Compound; Case; Functional; Remark; Transition-state energy for polarization switching, relative to the initial polar state [meV per formula unit]; end-point energy difference of the switching path (final minus initial) at fixed dopant arrangement [meV per formula unit]; Half of the polarisation reversal 2P_s along the c-axis [μC cm⁻²]
polar orthorhombic Pca21 phase of HfO2 in which aluminum replaces 12.5% of the cations, filling consecutive cation planes normal to c one at a time, and 3.12% of the oxygen atoms are removed for charge balance; uniform P → −P switching, O through the cation planes via Pbcm, unstressed Hf28Al4O62 cell; DFT-PBEsol; not checked against measurements; 118.9; -0.1; 73.8